Calculated properties

Σ19 (331)[1-10] symmetric tilt grain boundary in fluorite NiSi2
functional: r2SCAN + Landauer transport
remark: this method missed its lab check on pure metals' clean boundaries
ASR (area-specific resistance): 1.99 fΩ m²
mean electron reflection probability: 52.5 %
area-normalized Landauer conductance: 0.2633 ×10¹⁵ S/m²

amorphous In-Ga oxide (In:Ga = 3:1), O atom (bonded to 2 In and 1 Ga; 2.72 Å from the defect) at interstitial H (charge +1; as a hydroxyl; nearest metals In at 2.8 Å, Ga at 2.9 Å, In at 2.9 Å, In at 3.1 Å and In at 3.1 Å)
functional: DFT (r2SCAN)
remark: such values missed their lab check; a learned potential made the glass; includes a lasting rearrangement of the glass
¹⁷O quadrupole coupling constant (C_Q): 4.81 MHz
quadrupolar asymmetry: 0.44

the gas-phase reaction BMe2(StBu) → BMe2(SH) + Me2C=CH2
functional: transition-state theory on PBE0-D3(BJ)
remark: not checked against measurements
log10 of the first-order rate coefficient at the high-pressure limit, in s⁻¹, at 200 °C: -10.8
log10 of the first-order rate coefficient at the high-pressure limit, in s⁻¹, at 300 °C: -6.4
log10 of the first-order rate coefficient at the high-pressure limit, in s⁻¹, at 400 °C: -3.3

dissociative ionization of gaseous Co(NO) by electron impact yielding Co⁺ + NO + 2 e⁻
functional: CCSD(T)//ωB97X-D3(BJ)
remark: not checked against measurements; a ground state's spin is unsure; lacks the spin-orbit correction
thermodynamic energy threshold E_thr at 0 K: 8.73 eV

m-hafnium oxide, technetium substituting for hafnium, spin state with total moment 0 μB for defect charge +3 and 1 μB for defect charge +2
functional: DD-r2SCAN
configuration coordinate displacement ΔQ for the +3/+2 transition: 2.24 amu^½ Å
maximum displacement of any atom between the q = +3 and q = +2 geometries: 0.15 Å

an O vacancy near the interface of Al2O3 on As-terminated In0.5Ga0.5As(001), 4.1 Å into the amorphous Al2O3 from interface 1, the upper As-terminated (001) face of In0.5Ga0.5As against Al2O3, at a site bonded to 3 Al, Fermi level at the VBM of In0.5Ga0.5As, against O2 molecules
functional: hybrid DFT (HSE06)
remark: one site in one model; not converged with the cell's size; not checked against measurements
ΔH_f (q = 0): 6.12 eV

Cl-precovered Rh(111) (6.0 Cl per nm²) with adsorbed H2O, periodic surface cell of 1.01 square nanometres
functional: rev-vdW-DF2
smallest bond length between O of the adsorbate and Rh of the surface: 2.23 Å
length of the O–H bond in the adsorbed state: 0.98 Å

the gas-phase reaction P(NMe2) → P + NMe2
functional: a collision-limit estimate on CCSD(T)//PBE0-D3(BJ)
remark: not checked against measurements
log10 of the upper limit to the high-pressure-limit rate constant (s⁻¹) at 200 °C: -12.8
log10 of the upper limit to the high-pressure-limit rate constant (s⁻¹) at 300 °C: -7.5
log10 of the upper limit to the high-pressure-limit rate constant (s⁻¹) at 400 °C: -3.9

gaseous SiFBr2, name: dibromofluorosilyl radical
functional: CCSD(T)//ωB97X-D3(BJ)
remark: not checked against measurements
vertical ionisation energy (VIE): 9.09 eV
vertical first electron affinity: 2.01 eV
adiabatic EA: 2.98 eV
first VDE of the corresponding monoanion: 3.76 eV

bare TiN(100), reaction MoOCl4 → MoOCl3* + Cl* at a full inhibitor layer of pyridine (bound by pyridine → C5H4N* + ½ H2; 4.5 per nm²), 1.78 nm² cell
functional: rev-vdW-DF2//r2SCAN+rVV10
remark: not checked against measurements; its electronic state is in doubt; the adsorbed precursor is ionized, so this holds only at about one per cell
surface reaction barrier starting from the adsorbed state: 0.97 eV

m-ZrO2(-111) hydroxylated with 4.5 bridging OH nm⁻², reaction O-[C4H12NSi]* + Hf(NMe2)4 → O-Hf(NMe2)3* + [C4H12NSi]NMe2* (Hf(NMe2)4 = tetrakis(dimethylamido)hafnium) at a full inhibitor layer of bis(dimethylamino)dimethylsilane (bound by SiMe2(NMe2)2 + H* → SiC4H12N* + C2H7N; 2.3 per nm²), 1.33 nm² surface unit cell, gas-phase pressure of 10 Pa
functional: transition-state theory on r2SCAN+rVV10
remark: not checked against measurements; from a constrained structure, not a true saddle; the reference layer relaxed to a lower form; with estimated vibrations
E_a(from adsorbed state, 250 °C) in the Arrhenius rate law: 3.84 eV
log10 of the first-order pre-exponential factor for reaction of the adsorbed species in s⁻¹ at 250 °C: 7.1
log10 k_fwd (k_fwd in s⁻¹, adsorbed reactant) at 250 °C: -30.0
log10 of the reactive uptake coefficient at 250 °C: -44.6

C2H6–TiSi2(131) adsorption system (Strukturbericht C54 substrate, Si/Ti termination, Miller indices in the a < b < c setting)
functional: rev-vdW-DF2
zero-point energy change on adsorption (ΔZPE): 0.02 eV
net charge of the adsorbed species by Bader analysis: -0.03 e
adsorption-induced work function change at a coverage of one adsorbate per 1.11 nm²: -0.43 eV
highest harmonic vibrational frequency of the adsorbate: 3022 cm^-1

diamond cubic silicon (Fd-3m, no. 227), chromium interstitial defect, spin state with total moment 5 μB for defect charge +1 and 4 μB for defect charge 0
functional: DFT (r2SCAN)
remark: such energies were too low in their lab check
vertical photoionization energy for electron emission from charge state 0: 0.08 eV
vertical transition energy for radiative hole capture, initial charge state 0: 0.70 eV
vertical absorption energy for exciting a valence band electron to the defect at charge +1: 0.75 eV

polar orthorhombic ZrO2 (No. 29) with Al on 6.25% of cation sites, filling adjacent cation planes perpendicular to the b axis one after another, and compensating vacancies on 1.56% of O sites, unstrained Zr30Al2O63 supercell
functional: hybrid DFT (HSE06)
remark: not checked against measurements
VRH bulk modulus: 184 GPa
shear modulus (Voigt–Reuss–Hill average): 86 GPa

β-phase Si3N4(0001) covered by 6.0 OH and 6.0 NH per nm², reaction O-H* + Hf(MeCp)2Me2 → O-Hf(MeCp)Me2* + MeCpH (Hf(MeCp)2Me2 = dimethylbis(methylcyclopentadienyl)hafnium), 1.50 nm² surface unit cell, gas-phase pressure of 10 Pa
functional: transition-state theory on rev-vdW-DF2//r2SCAN+rVV10
remark: this method missed its lab check on sticking probabilities; a lower path may exist; the slab has a lower form; with estimated vibrations
log10 k_fwd (k_fwd in s⁻¹, adsorbed reactant) at 250 °C: -2.8

Al(C2H5)2Cl* dissociation into Al(C2H5)Cl* and C2H5* on the Al/Ni-terminated NiAl(110) surface
functional: r2SCAN+rVV10//rev-vdW-DF2
remark: the same calculation in rev-vdW-DF2 missed its lab check
activation energy (E_a) relative to the adsorbed reactant state: 0.24 eV
apparent activation energy relative to the gas-phase reactant: -1.22 eV

dissociation of adsorbed CH3CH2CHCH2 into adsorbed CH3CHCHCH2 and H on Mo(110)
functional: RPBE//rev-vdW-DF2
activation energy (E_a) relative to the adsorbed reactant state: 0.43 eV
apparent activation energy relative to the gas-phase reactant: -0.21 eV

gas-phase SbFBr fragmenting into SbBr and atomic fluorine
functional: PBE0-D3(BJ)//ωB97X-D3(BJ)
remark: not checked against measurements
bond cleavage energy at 0 K: 4.21 eV

initially clean bixbyite In2O3(111) with 10.1 adsorbed H atoms per nm², removal of one surface atom as H2O(g), in-plane supercell area: 1.78 nm2
functional: r2SCAN+rVV10
remark: not checked against measurements; a rebuilt layer, which a real surface needn't reach; an upper bound; electrons probably enter the slab's conduction band, so it's sensitive to the cell and method
energy of removal at the most favourable site found, using surface ligands where any are needed: 0.78 eV

isolated neutral Ne–Br atom pair, pair potential normalized to the Coulomb repulsion of the bare nuclei, lowest electronic state obtained
functional: scalar-relativistic r2SCAN
remark: not checked against measurements
screening function at an interatomic distance of 0.45 Å: 0.0868
screening function at an interatomic distance of 0.5 Å: 0.0719
screening function at an interatomic distance of 0.6 Å: 0.0506
screening function at an interatomic distance of 0.7 Å: 0.0351
screening function at an interatomic distance of 0.8 Å: 0.0237
screening function at an interatomic distance of 0.9 Å: 0.0161

a-InGaZnO4, O atom (neighbours Ga at 1.94 Å (which has 6 O), Ga at 1.96 Å (5 O), Ga at 1.97 Å (5 O), Zn at 2.25 Å (4 O); 3.95 Å from the defect) at interstitial H (charge -1; as H on metal; nearest metals Ga at 1.7 Å, Zn at 1.7 Å, Ga at 3.0 Å, In at 3.3 Å and Ga at 3.4 Å)
functional: HSE06 on r2SCAN geometries
remark: such values missed their lab check; a learned potential made the glass; the structure isn't a minimum in HSE06; usually not the lowest form at this charge
¹⁷O quadrupole coupling constant (C_Q): -1.53 MHz
quadrupolar asymmetry: 0.54

reaction Al(C2H5)2(acac)* → Al(C2H5)2* + acac* on Al-terminated θ-CuAl2(001), acac: acetylacetonate
functional: RPBE//rev-vdW-DF2
remark: this method puts whole depositions too far uphill; the surface itself rearranges
energy change of the surface reaction, each species adsorbed on its own: 0.44 eV

bare (10-10) surface of wurtzite ZnO, etch step CHF3(g) → CHF2 (on 1 O) + F (on 2 Zn) (CHF3 breaking its C-F bond), lateral cell size: 1.34 nm²
functional: transition-state theory on r2SCAN+rVV10
remark: not checked against measurements; a lower path may exist
log10(r/s⁻¹) for barrier crossing per vacant site from the gas at 1 Torr and 25 °C: -23.5
log10(r/s⁻¹) for barrier crossing per vacant site from the gas at 1 Torr and 250 °C: -12.5
log10(r/s⁻¹) for barrier crossing per vacant site from the gas at 1 Torr and 600 °C: -6.5
log10 of the elementary-step rate constant in s⁻¹ from the adsorbed state at T = 25 °C: -22.5
log10 of the elementary-step rate constant in s⁻¹ from the adsorbed state at T = 250 °C: -7.5
log10 of the elementary-step rate constant in s⁻¹ from the adsorbed state at T = 600 °C: 0.6

amorphous Al2O3 on an amorphous In3GaZn2O8 substrate, Al atom (bonded to 4 O at 1.77 to 1.91 Å and 1 N at 1.99 Å; bonded to the added N; 5.1 Å into the amorphous Al2O3 from the interface) at an O vacancy with added N (charge -1; 5.3 Å into the amorphous Al2O3 from the interface) in a stack
functional: PBEsol ΔSCF on HSE06 geometries
remark: atoms' shifts narrowly missed their lab check; one small model of the interface; the frozen core made Al's shifts 12% off in test molecules
Al 2p core-level shift relative to the same atom in the defect-free structure: -0.88 eV
Al 2p chemical shift due to initial-state effects, relative to the same atom in the defect-free system: -0.77 eV
core-hole screening contribution to the Al 2p shift with respect to the same atom in the absence of the defect: -0.11 eV

(010)-oriented β-Ga2O3 with a hydroxylated surface (5.8 terminal and 5.8 bridging OH/nm² before exchange) on which bromine has displaced 11.6 OH/nm², reaction OH(surface) + 1/2 Br2(g) → Br(surface) + 1/2 O2(g) + 1/2 H2(g), in-plane supercell area: 1.37 nm2
functional: HSE06//r2SCAN+rVV10
remark: not checked against measurements; a rebuilt layer, which a real surface needn't reach
integral reaction energy at this coverage, averaged from zero coverage: 1.99 eV

the gas-phase reaction TiBr4 + H2S → TiBr3(SH) + HBr
functional: r2SCAN-D4//PBE0-D3(BJ)
remark: not checked against measurements; the barrier from the reactants' complex may be much higher
ΔH^‡ at 298 K for one step, referenced to isolated reactants: 73.7 kJ/mol

NHCl⁺ formation from gas-phase NHCl2 (e⁻ + NHCl2 → NHCl⁺ + Cl + 2e⁻)
functional: r2SCAN-D4//ωB97X-D3(BJ)
remark: not checked against measurements; a ground state's spin is unsure
thermodynamic energy threshold E_thr at 0 K: 12.23 eV

*Mo(OH)N → *MoN + *OH on β-Mo2N(001) (Mo/N-terminated)
functional: rev-vdW-DF2
Mo-O bond length in the transition state (breaking bond): 2.87 Å
imaginary frequency of the transition state (magnitude, rigid slab): 188 cm^-1
q_ads(TS), net Bader charge: -1.01 e
E_ZPE(TS) − E_ZPE(IS): -0.01 eV

O-vacancy defect near the interface of an amorphous ZrO2 film on amorphous Al2O3, 0.9 Å into the amorphous Al2O3 from interface 1, total charge +1, reaction: H in the O vacancy → the vacancy + H on a nearby anion
functional: HSE06 + transition-state theory with a kT/h prefactor
remark: one path at one site in one model; the products have a lower arrangement; not checked against measurements
common logarithm of the zero-point-corrected back-reaction rate in s⁻¹ at 125 °C: 7.0
common logarithm of the zero-point-corrected back-reaction rate in s⁻¹ at 400 °C: 9.6

gas-phase reaction InMe2(dmp) + HF → InMeF(dmp) + CH4, dmp: 3-dimethylaminopropyl
functional: PBE0-D3(BJ)
magnitude of the imaginary vibrational frequency at the first-order saddle point: 854 cm^-1
breaking F-H bond length in the transition state: 1.137 Å
breaking In-C bond length in the transition state: 2.424 Å
R_TS(C-H) for bond formation: 1.426 Å
R_TS(In-F) for bond formation: 2.349 Å

gadolinium-doped Hf0.5Zr0.5O2 in the polar Pca2_1 phase, Gd on 6.25% of cation sites with compensating V_O on 1.56% of O sites, (001)-oriented film at -1% epitaxial strain, biaxial, one Hf15Zr15Gd2O63 special quasirandom structure, uniform switching through the Pbcm phase, oxygen ions passing through the cation planes
functional: DFT (r2SCAN)
remark: not checked against measurements
ΔE_sw (switching barrier): 151.4 meV per formula unit
ΔE between final and initial polarization states, E_final − E_initial, with dopants kept on their original sites: 3.6 meV per formula unit
spontaneous polarisation along c, taken as half the switched charge: 66.8 μC/cm²

diamond-cubic germanium (Fd-3m, no. 227), pair made of a germanium vacancy and a hydrogen interstitial defect, spin state with total moment 1 μB for defect charge -2 and 0 μB for defect charge -3
functional: r2SCAN + one-dimensional multiphonon theory with HSE06 coupling
remark: less sure for a partly filled level; one charge would lose its carrier to a band; depends on the cell's size; other routes probably dominate; such values missed their lab check badly, and real capture can be far faster
direct multiphonon electron capture cross-section at 300 K, charge state -2: 2e-19 cm²